Computed values

When TiCl<sub>4</sub> on unpassivated, bare Ni(111) (associative (non-dissociative) adsorption at 1.20 nm⁻²) is calculated with vdW-DF2 (remark: at best metastable, as a reacted form is lower in r2SCAN+rVV10), the shortest bond length between an Ti atom of the adsorbate and an Ni atom of the surface is 2.21 Å.
When TiF<sub>4</sub> adsorbed on a bare NiAl(110) slab (associative (non-dissociative) adsorption at 1.08 nm⁻²) is calculated with vdW-DF2, the shortest bond length between an Ti atom of the adsorbate and an Ni atom of the surface is 2.32 Å.